| Compound | Space group | System | Theory | Remark | Result | observed |
|---|---|---|---|---|---|---|
| W4Cr3 | R-3m, rhombohedral | - | PBEsol | - | computed band gap 0.0 eV | - |
| WPt7 | Fm-3m | - | PET-OMat-S (machine-learned potential) | - | longitudinal speed of sound in a polycrystal 4.089 km/s; transverse speed of sound in a polycrystal 1.855 km/s; elastic Debye temperature 249.3 K | - |
| BaNbP2 | R-3m, rhombohedral | - | PBEsol | - | density of states within about 0.2 eV of the Fermi level 0.599 states/eV per atom; mean Fermi velocity 3.784 10⁵ m/s; shear modulus (Hill average) 52.24 GPa; Young's modulus (Hill average) 131.2 GPa; elastic constant C11 144.2 GPa; elastic constant C12 41.44 GPa | - |
| Y2Au3Si | Pmm2, orthorhombic | +1% (100) biaxial strain | PBEsol | - | density of states within about 0.2 eV of the Fermi level 0.473 states/eV per atom; mean in-plane stress, positive in tension 2.451 GPa | - |
| C2P2Te3 | Pnma, orthorhombic | - | r2SCAN | - | computed smallest direct gap 0.619 eV | - |
| full-Heusler ZrCo2Ga | - | -2% (001) biaxial strain | PBEsol+SOC | - | density of states within about 0.2 eV of the Fermi level 0.617 states/eV per atom; largest spin moment on one atom 0.500 μB; largest orbital moment on one atom, in size 0.010 μB | - |
| FeCo3Ni3 | P63/m, hexagonal | (0001) biaxial strain, ε∥ = -3.6%, ε⊥ = 0 | HSE06 | - | density of states within about 0.4 eV of the Fermi level 0.273 states/eV per atom; spin polarisation near the Fermi level -28.04 %; largest spin moment on one atom 3.148 μB | - |
| WAlO4 | Immm | at 20 GPa | r2SCAN | doubtful: the cells may differ in a second way, such as a distortion that only some of them made, so their differences needn't come from the stated change | lattice constant a 6.241 Å; lattice constant b 6.197 Å; lattice constant c 11.70 Å; density 8.066 g/cm³; mean distance to the nearest neighbour 1.872 Å; shortest distance from W to its first shell of neighbours 1.882 Å | WAlO4 (C2/m) at ambient pressure: density 7.69 g/cm³ (single crystal) |
| CdPb3Se2Te2 | R3m, rhombohedral | - | SCAN | - | computed smallest direct gap 0.874 eV | - |
| Mg2MnPN4 | Fmm2 | - | optB86b-vdW | - | net magnetic moment 0.0 μB per atom | - |
| C2H12F6N2Si | C2/c | at 3 GPa | r2SCAN+rVV10 | - | mean electron effective mass 0.97 electron masses | - |
| VOH3 | Aem2, orthorhombic | - | rev-vdW-DF2 | - | net magnetic moment 0.4 μB per atom | - |
| Ag3Al5 | Cm, monoclinic | - | EAM (force field) | - | volume 17 Å³ per atom | - |
| Hf3FeRh2 | P4/mmm, tetragonal | -1.2% (001) biaxial strain | PBEsol | - | volume 16 Å³ per atom | - |
| C6H9N3S2 | P21, monoclinic | -2.4% (001) biaxial strain | r2SCAN+D3(BJ) | - | volume 11 Å³ per atom | - |
| TiMo2S8 | C2/m, monoclinic | - | r2SCAN-L | doubtful: it includes the strain energy of another functional's geometry | formation energy -0.6 eV per atom | - |
| SiSe2 | P21/c, monoclinic | - | rSCAN | - | computed smallest direct gap 2.785 eV | - |
| Ti3Nb3Ge4 | Amm2, orthorhombic | -1% (001) biaxial strain | r2SCAN | - | volume 16 Å³ per atom | - |
| SrMg3PbN4 | P1, triclinic | Cm ordering, 36% unlike pairs | r2SCAN | doubtful: a label or description may not fit the structure that was computed | energy relative to the Cm order with 46% unlike pairs -0.004 meV/atom | - |
| Nb10Pb7 | P-31m, trigonal | - | r2SCAN+SOC | - | volume 21 Å³ per atom | - |
| V2CoGa | Immm, orthorhombic | sheared by +2.25% between the [001] and [010] axes | optB86b-vdW | - | density of states within about 0.2 eV of the Fermi level 0.928 states/eV per atom; mean Fermi velocity 2.486 10⁵ m/s | - |
| RuRhFe2P4 | Pm, monoclinic | - | LDA | - | density of states within about 0.2 eV of the Fermi level 0.511 states/eV per atom; largest spin moment on one atom 0.005 μB | - |
| TeAsI | Cm, monoclinic | Pm ordering, 50% unlike pairs | MACE-MPA-0+D3(BJ) (machine-learned potential) | - | volume 31 Å³ per atom | - |
| P4SeO7 | P-1, triclinic | P = 4 GPa | rev-vdW-DF2 | doubtful | hole mass (harmonic mean over directions) 2.401 m_e | - |